First-principles data

[r2SCAN+rVV10] Fm-3m ScSb(100) on Fm-3m CaSe(100), fit 2 (remark: this method failed a lab check: work of separation): interfacial work of separation = 0.407 J/m2
[r2SCAN+rVV10] GaAs(100)/CaHI(001): interfacial work of separation = 0.315 J/m2, d_min (film–substrate) = 3.43 Å, interface dipole Δ = 0.441 eV
[r2SCAN+rVV10] BaO(100)/BaWO4(001): interfacial work of separation = 0.697 J/m2, d_min (film–substrate) = 2.71 Å, interface dipole Δ = -1.41 eV
[dielectric-dependent PBE0] amorphous B2Hf2O7/GaN (remark: a learned potential made the glass): calculated electronic band gap of the insulating layer = 7.32 eV
[r2SCAN+rVV10] Fd-3m Si(110) on P21/c La2Si2O7(011): interfacial work of separation = 0.953 J/m2, d_min (film–substrate) = 1.71 Å, interface dipole Δ = 2.91 eV
[r2SCAN+rVV10] MgI2(01-11)/orthorhombic CsPbBr3(010): interfacial work of separation = 0.377 J/m2, d_min (film–substrate) = 2.70 Å, interface dipole Δ = 0.466 eV
[r2SCAN+rVV10] cubic ZrO2(111)/InSe(0001) (P6_3/mmc): interfacial work of separation = 0.261 J/m2, d_min (film–substrate) = 3.21 Å, interface dipole Δ = 0.00414 eV
[r²SCAN] film of Ag on CdSe(000-1): interfacial energy per unit area (γ_int) = 0.552 J/m2
[r²SCAN] ThTa3Ni2 (P6/mmm): shear modulus μ = 40 GPa, Young's modulus E = 111 GPa
[r2SCAN+rVV10] PbClF(001)/LaSF(001): interfacial work of separation = 0.887 J/m2, d_min (film–substrate) = 2.98 Å, interface dipole Δ = 0.119 eV
[r²SCAN] W2Co3Ge (P63/mmc): volume per atom = 12.3 Å³/atom
[r2SCAN+rVV10] I4/mmm In(101) on Fm-3m CdF2(111): d_min (film–substrate) = 2.52 Å, interface dipole Δ = -0.551 eV